{"compound": "amorphous In-Ga-O with In:Ga = 1:1", "system": "O atom (bonded to 2 In and 1 Ga; 3.28 Å from the defect) at an O vacancy (charge +2; the missing O was bonded to 3 In and 1 Ga; nearest metals In at 2.0 Å, In at 2.1 Å, Ga at 2.3 Å, In at 2.5 Å and Ga at 3.3 Å)", "method": "HSE06 on r2SCAN geometries", "remark": "such values missed their lab check; a learned potential made the glass", "¹⁷O quadrupole coupling C_Q (eQV_zz/h) [MHz]": 2.52}
{"compound": "bare TiN(100)", "system": "surface Ti atom (bonded to 5 N, and to Si of the adsorbate; level with the adsorbate-free surface's top heavy atom) beside the adsorbed product of the step Si2H6 → SiH3* + SiH3*, coverage 0.86 per nm²", "method": "r2SCAN ΔSCF on r2SCAN+rVV10 geometries", "remark": "its lab check passed, but had no case like this; the product may have lower forms", "XPS chemical shift of Ti 2p3/2 from the substrate component [eV]": -0.04, "initial-state contribution to the Ti 2p3/2 core-level shift relative to the substrate peak [eV]": -0.02, "final-state contribution to the Ti 2p3/2 core-level shift relative to the substrate peak [eV]": -0.02}
{"compound": "Al(N(CH3)2)3Cl* ⟶ Al(N(CH3)2)3* + Cl* over Al-terminated D023-ZrAl3(110)", "method": "optB88-vdW//rev-vdW-DF2", "remark": "this method puts whole depositions too far uphill", "energy of reaction with all species adsorbed separately [eV]": -0.32}
{"compound": "interstitial O near the interface of amorphous SiO2 on amorphous InGaZnO4", "system": "5.1 Å into the amorphous InGaZnO4 from interface 1, bonded to 1 O at charge +2, bonded to 1 Ga + 1 In + 1 Zn at charge 0", "method": "HSE06", "remark": "one site in one model; a metastable level; the glass itself may hold the carrier; includes a wider rearrangement of the stack; not converged with the cell's size; its depth differs with its charge; this method missed its lab check; includes rebonding", "unrelaxed trap level (+1 → +2, initial-state geometry) above the valence band top of amorphous InGaZnO4 [eV]": 0.01, "structural relaxation energy after vertical charging, q = +1 to q = +2 [eV]": 1.88, "ΔQ (+2/+1) [amu^½ Å]": 10.2}
{"compound": "GaN(0001) with every outermost Ga singly capped (NH2:NH3 = 3:1), following NH2 → Br ligand exchange at 5.7 nm⁻²", "system": "removal of one surface atom as GaBr3(g), 1.05 nm² cell", "method": "rev-vdW-DF2//r2SCAN+rVV10", "remark": "not checked against measurements; a rebuilt layer, which a real surface needn't reach; an upper bound; the polar slab has an unscreened field", "ΔE_removal at the most favorable site found, with any ligands drawn from the surface [eV]": 4.10}
{"compound": "rhombohedral LaAlO3", "space_group": "R-3c", "system": "vacancy of Al next to a vacancy of O, charge -3, atom: Al with 5 O at 1.91 to 1.92 Å, 1.9 Å from the defect", "method": "r²SCAN", "remark": "the vacancy's electrons may be shared out unevenly", "Al Bader charge q (ground state) [e]": 1.76, "shift in the QTAIM atomic charge of Al from its value in the defect-free crystal [e]": -0.76}
{"compound": "α-cristobalite SiO2(101) surface with 4.9 single silanol groups/nm²", "system": "reaction O-AlCl2* + N2H4 → O-AlCl(NHNH2)* + HCl (co-reactant's ligand exchange; following O-H* + AlCl3 → O-AlCl2* + HCl; the grafted Al is bonded to one O and one OH of the surface), 1.63 nm² cell", "method": "HSE06-D3(BJ)//r2SCAN+rVV10", "remark": "not checked against measurements; includes a rearrangement of the surface", "E(pre-reaction complex) − E(surface) − E(gas-phase reactant) [eV]": -1.26}
{"compound": "am-In2O3", "system": "O atom (bonded to 4 In at 2.07 to 2.60 Å), defect-free, quenched sample 5", "method": "r²SCAN", "remark": "such values missed their lab check; a learned potential made the glass", "¹⁷O quadrupole coupling C_Q (eQV_zz/h) [MHz]": -2.33, "EFG asymmetry parameter η": 0.60}
{"compound": "aminated (001) surface of monoclinic HfO2 with 3.8 bridging NH2 and 3.8 bridging OH groups per nm²", "system": "surface O atom (bonded to Hf, and to C of the adsorbate; accepting an H bond from O; 0.6 Å above the adsorbate-free surface's top heavy atom) beside reacted hexafluorobutadiene (split into C4F5 (on O) and F (on Hf)), coverage 0.95 per nm²", "method": "r2SCAN+rVV10", "remark": "the surface is metastable, as it has a lower form; other products may be lower", "interatomic distance between bonded O and Hf atoms [Å]": 2.15, "r(O_surf–C_ads) [Å]": 1.34, "length of the hydrogen bond accepted from oxygen, measured between H and the acceptor [Å]": 1.78}
{"compound": "non-crystalline In–Ga–Zn oxide with [In]:[Ga]:[Zn] = 10:1:1", "system": "In atom (bonded to 6 O; 3.70 Å from the defect) at an O vacancy holding one H (charge -1; as H on metal; the missing O was bonded to 3 In and 1 Zn; nearest metals In at 2.1 Å, In at 2.1 Å, Zn at 2.2 Å, In at 2.6 Å and Zn at 3.7 Å)", "method": "r²SCAN", "remark": "such values missed their lab check, which had only other elements; a learned potential made the glass; it may ionize in a larger cell; metals trap two of the electrons, and in HSE06 such forms are almost never as stable as charge +1", "¹¹⁵In quadrupolar coupling constant C_Q [MHz]": -101, "EFG asymmetry parameter η": 0.43}
{"compound": "amorphous In-Ga-O with In:Ga = 2:1", "system": "Ga atom (bonded to 4 O; 2.60 Å from the defect) at interstitial H (charge -1; as a hydroxyl; nearest metals In at 2.5 Å, Ga at 2.6 Å, In at 2.6 Å, In at 2.7 Å and In at 3.3 Å)", "method": "HSE06 on r2SCAN geometries", "remark": "such values missed their lab check; a learned potential made the glass; metals trap two of the electrons, and in HSE06 such forms are almost never as stable as charge +1", "C_Q (e²qQ/h) of ⁷¹Ga [MHz]": 16.0}
{"compound": "SiC", "space_group": "#216", "system": "Li_i at the 90° C-core Shockley partial, Burgers vector 1/6⟨112⟩, line along ⟨110⟩, glide plane (111), core structure: glide set, with the double-period reconstruction, one defect per 12.3 Å of line", "method": "dielectric-dependent r2SCAN hybrid on r2SCAN geometries", "remark": "the same calculation in r2SCAN missed its lab check in Si", "binding energy to the dislocation in charge state +1 (positive = attractive) [eV]": 0.88}